Computed values

crystal, space group, functional, remark, enthalpy of mixing ΔH_mix from the I4/mmm end members Sr3V2O7 and Ca3V2O7 [meV per atom]
orthorhombic SrCa5V4O14, Amm2, DFT (PBEsol), doubtful: the cell and its end members may not have kept one structure, 8.438